First-principles data

With optB88-vdW//rev-vdW-DF2, we obtain for the reaction Mo(CH2CHCH2)Cp(CO)2* → Mo(CH2CHCH2)(CO)2* + (Cp)* on Mo(110) precovered with 4.6 H per nm² (1.75 nm² cell) (remark: the same calculation in rev-vdW-DF2 missed its lab check on clean surfaces' barriers; DFT didn't follow the whole path) an energy of the transition state relative to the gas-phase reactant of -2.91 eV. With optB88-vdW//rev-vdW-DF2, we obtain for the elementary step RuO4* → RuO3* + O* on NH-covered Ru(0001) with 5.9 preadsorbed NH per nm² (1.02 nm² cell) (remark: the same calculation in rev-vdW-DF2 missed its lab check on clean surfaces' barriers) an energy of the transition state relative to the gas-phase reactant of -4.00 eV. Calculations on the reaction Ir(EtCp)(cod)* → Ir(cyclo[CCH2CH2CHCHCH2CH2CH])(EtCp)* + H* on Ir(111) precovered with 1.2 (EtCp) per nm² (1.61 nm² cell, cod: 1,5-cyclooctadiene) with optB88-vdW//rev-vdW-DF2 (remark: the same calculation in rev-vdW-DF2 missed its lab check on clean surfaces' barriers; any barrier to entering the layer is left out) yield an energy of the transition state relative to the gas-phase reactant of -0.85 eV. Calculations on the reaction Cu(dmap)2* → Cu(CH3N(CH3)CH2C(CH3)O)(dmap)* + H* on Al-terminated θ-CuAl2(001) precovered with 21.9 Cu per nm² (1.83 nm² cell, dmap: 1-dimethylamino-2-propoxide) with rev-vdW-DF2 (remark: this method missed its lab check on clean surfaces' barriers; the layer has a lower arrangement that the search missed; the barrier may be far too high, as the path may not begin at the reactant's lowest pose; the surface itself rearranges; the layer rearranges into a lower form than its reference; the layer is metastable) yield an energy of the transition state relative to the gas-phase reactant of -2.85 eV. With RPBE//rev-vdW-DF2, we obtain for the reaction Si2H6* → 2 SiH3* on Si-terminated C49-TiSi2(021) (axes a < c < b) (remark: the path may rise further; only an estimate, as no saddle converged; further bonds break past the saddle) an energy of the transition state relative to the gas-phase reactant of 0.54 eV. Calculations on SiH4* → SiH3* + H* on Rh(111) precovered with 7.0 Cl/nm² (1.01 nm² cell) with RPBE//rev-vdW-DF2 yield an energy of the transition state relative to the gas-phase reactant of -0.16 eV.